Computed values

Compound & Symmetry & System & Functional & Remark & Result \\
\hline
orthorhombic ZrI$_{2}$Cl & Amm2, orthorhombic & I$_\text{Cl}^{0}$, cell size N$_{atoms}$ = 32 & r²SCANh & doubtful & calculated widest gap near the Fermi level 0.847 eV \\
In2Te & P-3m1 & neutral In interstitial, 54-atom cell, In-rich & SevenNet-l3i5 (machine-learned potential) & doubtful: it relaxed to a cell whose proportions differ from the given one's by over 8% & formation energy 0.45 eV \\
rhombohedral InAlS$_{3}$ & R3c, rhombohedral & - & PET-OMat-S (machine-learned potential) & - & formation energy -0.74 eV/atom \\
trigonal Si$_{5}$C & P$\bar{3}$m1, trigonal & - & SG4 & - & density of states within about 0.4 eV of the Fermi level 0.169 states/eV per atom \\
PdNi & P3m1 & (11-20) surface, 7.9 Å film & DFT-r2SCAN & - & work function 4.54 eV \\
hexagonal Ca$_{3}$Mg$_{4}$ (0001) surface & P6$_{3}$/m, hexagonal & t$_{film}$ = 13.6 Å & DFT-PBEsol & - & work function 3.19 eV \\
CoCuAl2 & Fm-3m & - & SevenNet-0 (machine-learned potential) & without LO-TO splitting & highest zone-center phonon 257 cm-1 \\
MAX-phase Ti$_{2}$GaC & - & - & vdW-DF3-opt1 & - & density of states within about 0.4 eV of the Fermi level 0.393 states/eV per atom \\
tetragonal SrPdSn$_{3}$ & I4mm, tetragonal & Sn$_\text{Pd}^{0}$, supercell size: 25 atoms, reference: pure elements & r²SCAN+SOC & doubtful: it includes the strain energy of another functional's geometry & formation energy 2.55 eV \\
MgHfFe4 & F-43m & - & DFT-r2SCAN & - & lattice constant a 6.980 Å \\
monoclinic Fe$_{4}$Pd$_{3}$Ni (0 1 0) surface & C2/m, monoclinic & t$_{film}$ = 5.4 Å & DFT-r2SCAN & - & magnetic moment 1.79 μB/atom \\
tetragonal Y$_{2}$VAsO$_{8}$ & I$\bar{4}$m2, tetragonal & - & SevenNet-0+D3(BJ) (machine-learned potential) & - & elastic constant C44 47.48 GPa; Poisson's ratio (Hill average) 0.340; longitudinal speed of sound in a polycrystal 6.625 km/s; transverse speed of sound in a polycrystal 3.262 km/s; elastic Debye temperature 458.4 K \\